First-principles data

Within scalar-relativistic MP2, an isolated system of one neutral beryllium atom and one neutral scandium atom (lowest-energy state found, zero impact parameter, as a function of c.m. collision energy) (remark: not checked against measurements; less sure, as one determinant describes the pair poorly) is found to have a minimum approach distance at an energy of 1 eV of 2.114 Å, a minimum approach distance at an energy of 3 eV of 1.668 Å and a minimum approach distance at an energy of 10 eV of 1.233 Å. Within scalar-relativistic PBE0, an isolated system of one neutral lithium atom and one neutral iridium atom (lowest-energy state found, zero impact parameter, as a function of c.m. collision energy) (remark: not checked against measurements) is found to have a minimum approach distance at an energy of 300 eV of 0.536 Å, a minimum approach distance at an energy of 1000 eV of 0.353 Å and a minimum approach distance at an energy of 3000 eV of 0.2214 Å. an isolated system of one neutral magnesium atom and one neutral gallium atom (lowest-energy state found, zero impact parameter, as a function of c.m. collision energy) was studied in scalar-relativistic Hartree-Fock (remark: not checked against measurements), where its minimum approach distance at an energy of 1 eV equals 2.263 Å, its minimum approach distance at an energy of 3 eV equals 1.919 Å, its minimum approach distance at an energy of 10 eV equals 1.517 Å, its minimum approach distance at an energy of 30 eV equals 1.179 Å, its minimum approach distance at an energy of 100 eV equals 0.893 Å and its minimum approach distance at an energy of 300 eV equals 0.676 Å. Within scalar-relativistic Hartree-Fock, an isolated pair of neutral Rb and Sb atoms (lowest electronic state found, head-on collision, by centre-of-mass energy) (remark: not checked against measurements) is found to have a minimum approach distance at an energy of 1 eV of 2.714 Å, a minimum approach distance at an energy of 3 eV of 2.403 Å, a minimum approach distance at an energy of 10 eV of 1.937 Å, a minimum approach distance at an energy of 30 eV of 1.584 Å, a minimum approach distance at an energy of 100 eV of 1.235 Å and a minimum approach distance at an energy of 300 eV of 0.947 Å.